crystal; case; functional; remark; post-adsorption work function φ [eV]
pristine (010) facet of Pnma NiSi (smallest lattice constant b); reacted Ta(NMe2)5 (split into C8H24N4Ta (on Ni and Si) and C2H6N (on Ni and Si)), surface concentration Γ = 0.44 nm⁻²; r2SCAN on r2SCAN+rVV10 geometries; "the thin slab distorts; the surface is metastable, as it has a lower form; other products may be lower"; 3.33